Simulation summary

formula & system & theory & remark & adsorption energy before reaction, E(adsorbed) − E(separated) [eV] & reaction energy with both reactants and products at infinite separation [eV] & energy of the separated products relative to the separated reactants, at the best site found [eV] & reaction energy excluding product desorption (separated reactants to adsorbed products) [eV] & energy needed to release the adsorbed product into the gas phase [eV] \\
\hline
α-cristobalite SiO2(101) with 4.9 single Si-OH groups per nm² & reaction O-H* + Mo(NtBu)2(NMe2)2 → O-Mo(NtBu)2(NMe2)* + HNMe2 (first ligand exchange), surface cell area 1.63 nm² & RPBE//r2SCAN+rVV10 & not checked against measurements & 0.29 & -0.42 & -0.36 & 0.54 & -0.95 \\